Computed values

crystal	symmetry	system	theory	remark	result
monoclinic Al2PAs	Cm	neutral V(P) (site 3 of 3), 36 atoms per supercell, pure elements as reference	WC	doubtful: it includes the strain energy of another functional's geometry	formation energy 3.91 eV
monoclinic Hf4ZrSe10	C2/m	two-dimensional structure, 1L	PBE+D3(BJ)	-	electron affinity 5.02 eV
NiFe	Pmma	(001) surface, 8.6 Å film	r²SCAN	-	density of states within about 0.2 eV of the Fermi level 0.589 states/eV per atom; spin polarisation near the Fermi level -49.23 %; largest spin moment on one atom 3.155 μB
Ba4TiNbSn2O12	I4/mmm	-	MACE-MPA-0 (machine-learned potential)	-	bulk modulus 129 GPa
orthorhombic Hf3ZrC4	Cmmm	-	GGA-PBEsol	-	lattice constant a 6.547 Å; lattice constant b 9.258 Å; lattice constant c 3.274 Å
cubic EuS	Fm-3m	(110) surface, 12.1 Å slab	r²SCAN	-	density of states within about 0.2 eV of the Fermi level 1.080 states/eV per atom; spin polarisation near the Fermi level 94.62 %; largest spin moment on one atom 6.584 μB
ScHfCo2	Fm-3m	(110) surface, 4.4 Å film	GGA-PBE	-	mean distance to the nearest neighbour 2.498 Å; distance between the film's outermost nuclei 2.519 Å; shortest distance between two atoms 2.483 Å
monoclinic NbWTe4	Cm	two-dimensional structure, 2L	rev-vdW-DF2	-	work function 5.06 eV
orthorhombic Co3Cu2	Immm	(001) surface, 19.0 Å slab	GGA-PBE	-	work function 4.50 eV
tetragonal HfSnSi2O8	I-4m2	-	GGA-PBEsol	-	electron effective mass 0.42 electron masses
orthorhombic TiPdSi2	Pmn2_1	(100) surface, 5.9 Å slab	r2SCAN+rVV10	-	work function 4.66 eV
rock salt TiN	-	neutral V(N), in the titanium-rich limit, using a cell of 32 atoms	GGA-PBEsol	-	formation energy -0.97 eV
cubic LaY3Al4O12	Im-3m	-	GGA-PBE	-	electron effective mass 0.48 electron masses
CoPd2Ni	Pmm2	-	WC	-	magnetic moment 0.81 μB per atom
tetragonal SnSb	I-4m2	(100) surface, 14.9 Å slab	GGA-PBEsol	-	density of states within about 0.2 eV of the Fermi level 0.500 states/eV per atom
MgCoGeO4	Imma	Ga substituting for Ge, 1 in 4	GGA-PBEsol	-	lattice constant a 5.886 Å; lattice constant b 5.872 Å; lattice constant c 8.299 Å; mean distance from the doped site to its 6 nearest neighbours 2.003 Å; change in volume per atom -0.292 %